Calculated properties

r²SCAN+SOC predicts that CuNiO₂ [C2/m, No. 12] (biaxial ε∥ = -1%, (001) plane) (remark: doubtful) has a total magnetic moment per atom of 0.25 μ_B/atom.
hybrid DFT (HSE06) gives RbVF3 [Pm-3m] a total magnetic moment per atom of 0.00 μ_B/atom.
GAM gives CoS [P4/nmm] a total magnetic moment per atom of 0.29 μ_B/atom.
SCAN+rVV10 gives Pr₂CoCu₃B₄ [C222, No. 21] a total magnetic moment per atom of 0.55 μ_B/atom.